First-principles data

monoclinic HfO₂, Cd substitutional on Hf (Cd_{Hf}), net spin moment: 1 μB for charge -1, 0 μB for charge -2 by DD-r2SCAN (remark: one charge is never the lowest (negative U); the host also self-traps holes; from an extrapolated curve; such barriers missed their lab check, and real ones can be far lower) → E_b,p (classical, CC diagram, q = -2 before capture) 0.11 eV
beta-Si3N4 (P63/m), interstitial Rh, net spin 1 μB at charge -2 and 0 μB at charge -3 by HISS (remark: one charge is never the lowest (negative U); the same atoms are lower as another defect; such barriers missed their lab check, and real ones can be far lower) → classical electron-capture energy barrier from the crossing of the configuration-coordinate curves, initial charge -2 0.00 eV, ΔE_b for e⁻ capture (Marcus), initial charge state -2 0.02 eV